According to PET-MAD-S 1.6 (machine-learned potential), orthorhombic RuCu₃ (space group No. 47) has a volume of 12.2 Å³/atom.
At the MACE-MPA-0 (machine-learned potential) level, hexagonal ZrNiGe (space group No. 189) shows a volume of 15.9 Å³/atom.